At the PBEsol+SOC level, hexagonal Ni2MgTe3 (space group P6_322) (-1.6% biaxial strain in the (0001) plane) shows an electronic DOS in a window of about ±0.4 eV centered on the Fermi energy of 0.591 states/eV per atom, a strain energy per atom of 3.827 meV atom⁻¹ and an avg. in-plane stress (+ = tension) of -1.826 GPa.